crystal, symmetry, method, result
WP (tungsten monophosphide), P-6m2, "phonons alone in PBEsol, at 300 K, with spin-orbit coupling", "phonon-limited electrical resistivity at 300 K including spin-orbit coupling 10.31 μΩ cm; electron λ_mfp (300 K, with SOC) 10.3 nm"
LaIr4Sn3As9, R3, r2SCAN+rVV10, ΔE_f -0.6 eV atom⁻¹